{"formula": "gas-phase reaction AlH2F → AlHF + H", "xc": "ωB97M-V//PBE0-D3(BJ)", "remark": "not checked against measurements", "bond dissociation enthalpy at 298 K [kJ/mol]": 358.6, "Δ_rG (298 K, 1 bar) [kJ/mol]": 323, "Δ_rG (500 K, 1 bar) [kJ/mol]": 298, "Δ_rG (700 K, 1 bar) [kJ/mol]": 273}
{"formula": "gas-phase reaction SeHEt → SeH + Et", "xc": "PBE0-D3(BJ)", "bond dissociation enthalpy at 298 K [kJ/mol]": 256.6, "reaction entropy at a temperature of 298 K and a pressure of 1 bar [J/(mol K)]": 156}
{"formula": "gas-phase reaction Ti(OMe)4 → Ti(OMe)3 + OMe", "xc": "r2SCAN-D4//PBE0-D3(BJ)", "remark": "not checked against measurements", "bond dissociation enthalpy at 298 K [kJ/mol]": 392.0}
{"formula": "gas-phase reaction Co(mmp)2 → Co(mmp) + mmp", "case": "mmp: 1-methoxy-2-methyl-2-propoxo", "xc": "ωB97M(2)//PBE0-D3(BJ)", "remark": "not checked against measurements; a ground state's spin is unsure", "bond dissociation enthalpy at 298 K [kJ/mol]": 445.3}
{"formula": "gas-phase reaction In(NH2)2(NMe2) → In(NH2)2 + NMe2", "xc": "ωB97M(2)//PBE0-D3(BJ)", "remark": "not checked against measurements", "bond dissociation enthalpy at 298 K [kJ/mol]": 245.8}
{"formula": "gas-phase reaction Li(dmap) → Li + dmap", "case": "dmap: 1-dimethylamino-2-propoxo", "xc": "ωB97M-V//PBE0-D3(BJ)", "remark": "not checked against measurements", "bond dissociation enthalpy at 298 K [kJ/mol]": 418.8, "Δ_rG (298 K, 1 bar) [kJ/mol]": 378, "Δ_rG (500 K, 1 bar) [kJ/mol]": 351, "Δ_rG (700 K, 1 bar) [kJ/mol]": 323}
{"formula": "the gas-phase reaction HfEt(NMe2)3 → HfEt(NMe2)2 + NMe2", "xc": "CCSD(T)//PBE0-D3(BJ)", "remark": "not checked against measurements", "bond dissociation enthalpy at 298 K [kJ/mol]": 412.8}
{"formula": "the gas-phase reaction VCl → V + Cl", "xc": "ωB97M-V//PBE0-D3(BJ)", "remark": "a ground state's spin is unsure", "bond dissociation enthalpy at 298 K [kJ/mol]": 418.7, "Δ_rG (298 K, 1 bar) [kJ/mol]": 391, "Δ_rG (500 K, 1 bar) [kJ/mol]": 372, "Δ_rG (700 K, 1 bar) [kJ/mol]": 352}